ωB97M-V//ωB97X-D3(BJ) run on SiH2IN(CH3)2 + HI → SiHI2N(CH3)2 + H2 (gas-phase protonolysis) finished: enthalpy change from reactants to products at 298 K = -66.0 kJ/mol, ΔrG(100 °C, 1 bar) = -57.3 kJ/mol, ΔrG(200 °C, 1 bar) = -55.0 kJ/mol, ΔrG(300 °C, 1 bar) = -52.9 kJ/mol, ΔrG(400 °C, 1 bar) = -50.9 kJ/mol
DFT (LDA) run on anatase cell of 16 TiO2 units with 1 Zn and 1 W occupying Ti positions, stress-free Pmm2 phase, lowest-energy configuration sampled, parent anatase axes ordered a ≤ b (remark: the same calculation in r2SCAN+rVV10 missed its lab check) finished: soft phonon frequency for polarization along a = 125 cm-1, soft-mode frequency (E ∥ b) = 246 cm-1, soft-mode frequency along the c axis = 330 cm-1, fraction of the a-axis ionic permittivity due to the soft mode = 0.18, soft-mode share of the b-axis lattice permittivity = 0.50, soft-mode fraction of the ionic dielectric tensor component ε_ion,cc = 0.23